First-principles data

When a defect pair of substitutional aluminum on the germanium site and substitutional yttrium on the germanium site in hexagonal germania (charge -1, spin 1/2, about C1 symmetry, nucleus: Ge with 4 O at 1.72 to 1.75 Å, 3.09 Å from the atom with the most spin) is calculated with r²SCAN on HSE06 geometries, the quadrupole coupling eQVzz/h of ⁷³Ge is 21.8 MHz and the net spin on the atom (in its Voronoi cell) is -0.002 electrons.